formula, symmetry, case, measured, functional, remark, result
K₂CdSiS₄, C2, -, -, SG4, -, theoretical smallest direct gap 2.843 eV
MgHgO2, R-3m, -, -, r²SCAN+D3(BJ), -, formation energy -1.73 eV/atom
ordered Mg₀.₂Cd₀.₈S, I4̄m2, -, -, PBEsol, -, elastic constant C13 53.89 GPa; elastic constant C33 71.75 GPa; elastic constant C44 26.36 GPa; Poisson's ratio (Hill average) 0.367; longitudinal speed of sound in a polycrystal 4.399 km/s; transverse speed of sound in a polycrystal 2.017 km/s
ordered Ga₀.₂₅Al₀.₇₅As₀.₇₅Sb₀.₂₅, P3m1, -1.2% biaxial strain parallel to (0001), -, B1WC, -, theoretical band gap 1.04 eV
WTi3CN, Amm2, -, -, vdW-DF, -, volume 13.1 Å³/atom
β-ZrSi, -, -, -, PET-MAD-S 1.6 (machine-learned potential), without LO-TO splitting, highest zone-center phonon frequency 390 cm-1
PtSeS, P2/m, -, -, rev-vdW-DF2, -, energy of mixing from PtS2 and PtSe2 in the R-3m structure 3.863 meV/atom
CoCu5, P4/mmm, +0.75% uniaxial strain along [001], -, PBEsol, -, "density of states within about 0.2 eV of the Fermi level 0.589 states/eV per atom; spin polarisation near the Fermi level -48.72 %; largest spin moment on one atom 1.617 μB; energy relative to the unstrained cell 0.240 meV/atom; uniaxial stress, positive in tension 0.832 GPa"
PdCu₃, R3̄m, -, -, HSE06, -, density of states within about 0.4 eV of the Fermi level 0.245 states/eV per atom
FeSi, Pm3̄m, -, -, PBEsol, -, volume 10.2 Å³/atom
Cu₂ZrP₂, P3̄m1, uniaxial strain ∥ [0001]: +1.5%, -, PET-OMat-S (machine-learned potential), without LO-TO splitting, highest zone-center phonon frequency 322 cm-1
CaAgCuSi₂, I4̄m2, under 3 GPa pressure, -, PET-MAD-S 1.6 (machine-learned potential), without LO-TO splitting, highest zone-center phonon frequency 452 cm-1
MnP-type NiSi, -, -, -, r²SCAN+rVV10, -, density of states within about 0.2 eV of the Fermi level 0.231 states/eV per atom
Ti₂Ta₂N₃, I4/mmm, -, -, PET-OMat-S (machine-learned potential), without LO-TO splitting, highest zone-center phonon frequency 664 cm-1
hcp Ir, -, -, "Ir (fcc, Fm-3m): shear modulus = 209 GPa, Young's modulus = 517 GPa (293 K, static)", PBEsol, -, density of states within about 0.4 eV of the Fermi level 1.190 states/eV per atom; shear modulus (Hill average) 160.2 GPa; Young's modulus (Hill average) 422.4 GPa; elastic constant C11 662.7 GPa; elastic constant C12 230.6 GPa; elastic constant C13 260.7 GPa
Sr₃Hg₂Mg₂P₄, P3̄m1, -, -, HSE06, -, volume 24.7 Å³/atom
Rb₂CaMgF₆, Fm3̄m, -, -, r2SCAN, without LO-TO splitting, highest zone-center phonon frequency 479 cm-1
Ca₃BSbO₃, P6₃/mmc, -, -, r2SCAN, -, hole mass (harmonic mean over directions) 0.669 m_e
ZrTaNbSi6, P2, -, -, r2SCAN, -, density of states within about 0.2 eV of the Fermi level 0.210 states/eV per atom
MgCdPbZnSe₄, I4̄, uniaxial strain ∥ [110]: +2%, -, PBEsol, -, volume 28.2 Å³/atom
CaAuLi, Imm2, under 6 GPa pressure, -, BEEF-vdW, -, density of states within about 0.2 eV of the Fermi level 0.463 states/eV per atom
CuInAl₃GaS₈, R3m, -, -, r2SCAN, -, lowest optical phonon at the zone centre (negative if imaginary) 98.87 cm⁻¹
Nb₃SnS₈, P3̄m1, -, -, r²SCAN+D3(BJ), -, formation energy -1.02 eV/atom
BaCaSn, P-1, -, -, HSE06, -, volume 40.2 Å³/atom